We ran MACE-MPA-0+D3(BJ) (machine-learned potential) on C6H7NO3 (P21/m) and found that its enthalpy of formation is -0.4 eV per atom. When In7GaSb5As3 (P3m1) is calculated with MACE-MPA-0+D3(BJ) (machine-learned potential), the volume per atom is 32 Å^3/atom. We ran DFT (LDA) on MnCdTe2 (Cm) (+1% (001) biaxial strain) and found that its largest single-site spin moment (m_max) is 4.652 μ_B. We ran hybrid DFT (HSE06) on ordered Zr0.75Ti0.25Bi (P3m1) and found that its bulk elastic modulus is 91 GPa.